Compound & Symmetry & Case & Theory & Remark & Result \\
\hline
Y₃CuGeS₇ & P6₃ & F incorporated on the S sublattice, 6c site at fractional coordinates (0.1, 0.26, 0.55), growth optimized for forming this defect & r²SCAN with HSE06 band edges & further charges may be stable & formation energy with Fermi level in mid gap 1.59 eV \\
Gd0.25Sc0.75AlO3 & Pnma & random alloy & r²SCAN & - & volume 9.6 Å³/atom \\
TmCo₃B₂ & P6/mmm & (11-20) surface plane, terminated by half a layer of Co, with TmCoB₂ beneath & r²SCAN & - & outer atoms move out from slab middle (Co) -0.10 Å \\
Mg3CdTe4 & P-43m & Mg migration by the vacancy mechanism, charge: 2, path: the easiest & HSE06 on a learned potential's paths & - & migration barrier 0.81 eV \\
monoclinic ZrO₂ & - & complex formed by Ga incorporated on the Zr sublattice and Sc incorporated on the Zr sublattice & HSE06 & the host may rearrange around Ga_Zr–Sc_Zr(0) & metastable transition level above valence band (0/-1) 1.96 eV; metastable transition level below conduction band (0/-1) 3.24 eV \\
cubic Laves phase LaAl₂ & Fd-3m & dilute limit of S doping & r²SCAN & it replaces Al & heat of solution at saturation 3.21 eV; change of volume -1.7 Å³ per solute atom \\
HfO2 & Pca21 & Ti on Hf's site & r²SCAN with HSE06 band edges & further charges may be stable & zero phonon line (hole capture at charge -1) 3.94 eV; relaxation energy (hole capture at charge -1) 0.93 eV; mean phonon energy (hole capture at charge -1) 69 meV; lower bound on the Huang Rhys factor (hole capture at charge -1) 13.4; classical barrier to nonradiative capture (hole capture at charge -1) 2.43 eV; emission peak if radiative (hole capture at charge -1) 3.01 eV \\
BaPtZnSn₂ & P4/nmm & Pt_Zn–Zn_Pt double antisite, charge: 0 & r²SCAN & - & energy to exchange two nearby atoms 0.55 eV \\